Cd$_2$SSe (space group R$\bar{3}$m), under +1.5% shear between [1$\bar{1}$00] and [11$\bar{2}$0]
functional: PBEsol+D3
strain energy: 0.475 meV/atom
shear stress τ: 0.519 GPa